When cubic NbMnRuGe (F4̄3m) is calculated with DFT-r2SCAN, the Bader volume averaged over Nb sites is 12.6 Å^3, the Bader volume averaged over Mn sites is 11.8 Å^3, the Bader volume averaged over Ru sites is 16.7 Å^3 and the Bader volume averaged over Ge sites is 14.2 Å^3.
We ran DFT-r2SCAN on MnNi2Pt (P4/mmm) and found that its 450 nm reflectance is 62 %, its 550 nm reflectance is 61 %, its 633 nm reflectance is 51 % and its 650 nm reflectance is 50 %.
When triclinic C₁₈H₁₄BrN₃O₂ (P1̄) is calculated with r²SCAN+rVV10, the hole mass m_h at 3° off the b-axis is 1.3 m_e, the hole effective mass at 16° from [11̄1] is 14 m_e and the hole effective mass at 16° from [101̄] is 22 m_e.
We ran DFT-r2SCAN on cubic AgMnCr₄S₈ (F4̄3m) and found that its d ln μ/d ln V of the magnetic moment μ is 0.43 and its bulk modulus is 89.2 GPa.